{"compound": "α-Al2O3", "space_group": "R-3c", "system": "Na on Al's site, charge -1, spin 1/2, about C1 symmetry, nucleus: Al with 6 O at 1.81 to 2.04 Å, 1.88 Å from the atom with the most spin", "method": "DD-PBE0 on HSE06 geometries", "remark": "the isotropic part lacks core polarization", "isotropic ²⁷Al HFCC [MHz]": -27.8, "b(²⁷Al) = (A∥ − A_iso)/2 [MHz]": 1.00}
{"compound": "wurtzite aluminum nitride", "space_group": "P63mc, No. 186", "system": "(Li_Al–Li_Al) defect complex, charge -1, spin 1/2, about C1 symmetry, nucleus: Al with 4 N at 1.85 to 1.95 Å, 1.95 Å from the atom with the most spin", "method": "DD-PBE0 on HSE06 geometries", "remark": "the ground state is unsure; the isotropic part lacks core polarization", "isotropic ²⁷Al HFCC [MHz]": -8.82, "b(²⁷Al) = (A∥ − A_iso)/2 [MHz]": 1.95}